{"compound": "Pb3 S4 Sn1", "space_group": "#38", "system": "point defect Br_S (next to 3 Pb and 2 Sn), 1 in 12", "method": "rev-vdW-DF2", "calculated widest gap near the Fermi level [eV]": 0.852, "calculated gap between filled and empty levels [eV]": 0.000}
{"compound": "lithium hexafluorogermanate", "space_group": "#136", "system": "point defect Pt_Li, 1 in 8", "method": "r2SCAN+rVV10", "calculated widest gap near the Fermi level [eV]": 0.815, "calculated gap between filled and empty levels [eV]": 0.815}